First-principles data

Compound	Case	Theory	Remark	Result
amorphous InGaZnO4	O atom (bonded to 2 In, 1 Ga and 1 Zn; 2.39 Å from the defect) at an O vacancy (charge +2; the missing O was bonded to 1 In, 1 Ga and 2 Zn; nearest metals Zn at 2.2 Å, Zn at 2.4 Å, Ga at 2.5 Å, In at 2.6 Å and Ga at 3.5 Å)	LAK on r2SCAN geometries	such values missed their lab check; a learned potential made the glass	quadrupole coupling C_Q of ¹⁷O -3.10 MHz
amorphous 2:3:1 indium-gallium-zinc oxide	O atom (bonded to 2 In, 1 Ga and 1 Zn; 3.77 Å from the defect) at interstitial H (charge -1; as a hydroxyl; nearest metals Zn at 2.2 Å, In at 2.4 Å, In at 2.6 Å, In at 2.8 Å and Ga at 3.3 Å)	HSE06 on r2SCAN geometries	such values missed their lab check; a learned potential made the glass; metals trap two of the electrons, and in HSE06 such forms are almost never as stable as charge +1	quadrupole coupling C_Q of ¹⁷O -4.34 MHz
a-GaZnO (Ga:Zn = 1:2)	O atom (bonded to 1 Ga and 2 Zn; 3.33 Å from the defect) at an O vacancy (charge +2; the missing O was bonded to 3 Zn; nearest metals Zn at 2.1 Å, Zn at 2.7 Å, Zn at 2.7 Å, Ga at 3.2 Å and Zn at 3.3 Å)	LAK on r2SCAN geometries	such values missed their lab check; a learned potential made the glass; includes a lasting rearrangement of the glass	quadrupole coupling C_Q of ¹⁷O 4.93 MHz
amorphous 3:2:1 indium-gallium-zinc oxide	O atom (bonded to 2 In, 1 Ga and 1 Zn; 2.99 Å from the defect) at an O vacancy holding one H (charge +1; as H on metal; the missing O was bonded to 1 In, 1 Ga and 1 Zn; nearest metals Ga at 1.8 Å, In at 2.1 Å, Zn at 2.3 Å, Ga at 3.1 Å and In at 3.7 Å)	r²SCAN	such values missed their lab check; a learned potential made the glass	quadrupole coupling C_Q of ¹⁷O -2.51 MHz; field-gradient asymmetry η 0.57
amorphous In-Ga-Zn oxide (In:Ga:Zn = 3:1:1)	O atom (bonded to 1 In, 1 Ga and 2 Zn; 2.79 Å from the defect) at an O vacancy holding one H (charge -1; as H on metal; the missing O was bonded to 3 In and 1 Ga; nearest metals Ga at 1.6 Å, In at 1.8 Å, In at 2.3 Å, In at 2.7 Å and In at 3.4 Å)	LAK on r2SCAN geometries	such values missed their lab check; a learned potential made the glass; metals trap two of the electrons, and in HSE06 such forms are almost never as stable as charge +1	quadrupole coupling C_Q of ¹⁷O -2.34 MHz
amorphous 1:1:2 indium-gallium-zinc oxide	O atom (bonded to 1 In and 3 Zn; to 2 In and 2 Zn without the defect; 3.91 Å from the defect) at an O vacancy holding one H (charge -1; as H on metal; the missing O was bonded to 1 In and 3 Zn; nearest metals Zn at 1.7 Å, In at 1.8 Å, Zn at 2.2 Å, Zn at 2.5 Å and Zn at 3.5 Å)	r²SCAN	such values missed their lab check; a learned potential made the glass; it may ionize in a larger cell; metals trap two of the electrons, and in HSE06 such forms are almost never as stable as charge +1	quadrupole coupling C_Q of ¹⁷O -2.29 MHz; field-gradient asymmetry η 0.24
amorphous Ga2O3	O atom (bonded to 3 Ga; 2.88 Å from the defect) at an O vacancy (charge 0; the missing O was bonded to 3 Ga; nearest metals Ga at 1.7 Å, Ga at 1.7 Å, Ga at 2.1 Å, Ga at 3.1 Å and Ga at 3.2 Å)	HSE06 on r2SCAN geometries	such values missed their lab check; a learned potential made the glass; the sign means little, as η is near 1	quadrupole coupling C_Q of ¹⁷O 3.95 MHz
amorphous In2O3	O atom (bonded to 4 In at 2.14 to 2.29 Å), quenched, defect-free, sample ID 7	r²SCAN	such values missed their lab check; a learned potential made the glass	quadrupole coupling C_Q of ¹⁷O 2.82 MHz; field-gradient asymmetry η 0.41
amorphous 1:3:6 indium-gallium-zinc oxide	O atom (bonded to 1 In, 1 Ga and 1 Zn; to 1 In, 1 Ga and 2 Zn without the defect; 2.28 Å from the defect) at an O vacancy holding one H (charge +1; as H on metal; the missing O was bonded to 1 In, 1 Ga and 2 Zn; nearest metals Zn at 1.9 Å, Zn at 2.0 Å, Ga at 2.4 Å, In at 2.4 Å and Zn at 2.9 Å)	LAK on r2SCAN geometries	such values missed their lab check; a learned potential made the glass	quadrupole coupling C_Q of ¹⁷O 4.85 MHz
amorphous In-Zn oxide (In:Zn = 1:3)	O atom (bonded to 2 In and 2 Zn; 2.53 Å from the defect) at an O vacancy holding one H (charge -1; as H on metal; the missing O was bonded to 1 In and 3 Zn; nearest metals In at 1.5 Å, Zn at 1.8 Å, Zn at 1.9 Å, Zn at 2.2 Å and In at 3.3 Å)	r²SCAN	such values missed their lab check; a learned potential made the glass; it may ionize in a larger cell; metals trap two of the electrons, and in HSE06 such forms are almost never as stable as charge +1	quadrupole coupling C_Q of ¹⁷O -2.01 MHz; field-gradient asymmetry η 0.43
a-InZnO (In:Zn = 1:2)	O atom (bonded to 1 In and 3 Zn; 3.55 Å from the defect) at an O vacancy holding one H (charge +1; as H on metal; the missing O was bonded to 4 Zn; nearest metals Zn at 1.9 Å, Zn at 1.9 Å, Zn at 2.0 Å, Zn at 2.5 Å and Zn at 3.5 Å)	r²SCAN	such values missed their lab check; a learned potential made the glass	quadrupole coupling C_Q of ¹⁷O 3.35 MHz; field-gradient asymmetry η 0.77
a-InGaO (In:Ga = 2:1)	O atom (bonded to 2 In and 1 Ga; to 3 In and 1 Ga without the defect; 3.93 Å from the defect) at an O vacancy holding one H (charge -1; as H on metal; the missing O was bonded to 2 In and 2 Ga; nearest metals In at 1.9 Å, Ga at 1.9 Å, Ga at 2.1 Å, In at 2.6 Å and Ga at 3.5 Å)	LAK on r2SCAN geometries	such values missed their lab check; a learned potential made the glass; metals trap two of the electrons, and in HSE06 such forms are almost never as stable as charge +1	quadrupole coupling C_Q of ¹⁷O 2.82 MHz
amorphous 4:1:1 indium-gallium-zinc oxide	O atom (of a hydroxyl; neighbours In at 2.04 Å (which has 6 O), In at 2.10 Å (6 O); H at 1.025 Å; 1.02 Å from the defect) at interstitial H (charge -1; as a hydroxyl; nearest metals Zn at 2.5 Å, In at 2.5 Å, In at 2.7 Å, In at 2.8 Å and In at 3.0 Å)	LAK on r2SCAN geometries	such values missed their lab check; a learned potential made the glass; metals trap two of the electrons, and in HSE06 such forms are almost never as stable as charge +1; includes a lasting rearrangement of the glass	quadrupole coupling C_Q of ¹⁷O 3.16 MHz; field-gradient asymmetry η 0.83
a-InGaO (In:Ga = 1:5)	O atom (bonded to 2 In and 1 Ga; 2.57 Å from the defect) at interstitial H (charge -1; as H on metal; nearest metals Ga at 1.6 Å, In at 2.3 Å, Ga at 3.0 Å, In at 3.1 Å and Ga at 3.2 Å)	LAK on r2SCAN geometries	such values missed their lab check; a learned potential made the glass; usually not the lowest form at this charge	quadrupole coupling C_Q of ¹⁷O 5.50 MHz
a-InZnO (In:Zn = 5:1)	O atom (bonded to 3 In and 1 Zn; 2.99 Å from the defect) at an O vacancy holding one H (charge +1; as H on metal; the missing O was bonded to 4 In; nearest metals In at 2.0 Å, In at 2.4 Å, In at 2.5 Å, In at 2.7 Å and Zn at 3.1 Å)	r²SCAN	such values missed their lab check; a learned potential made the glass	quadrupole coupling C_Q of ¹⁷O 2.03 MHz; field-gradient asymmetry η 0.83
a-InGaO (In:Ga = 1:2)	O atom (bonded to 1 In and 3 Ga; 2.51 Å from the defect) at an O vacancy with one H 2.7 Å away (charge -1; as H on metal; the missing O was bonded to 1 In and 2 Ga; the metals nearest to the vacant site are Ga at 0.8 Å, In at 2.3 Å, Ga at 2.8 Å, Ga at 3.2 Å and Ga at 3.5 Å)	HSE06 on r2SCAN geometries	such values missed their lab check; a learned potential made the glass; metals trap two of the electrons, and in HSE06 such forms are almost never as stable as charge +1	quadrupole coupling C_Q of ¹⁷O 2.58 MHz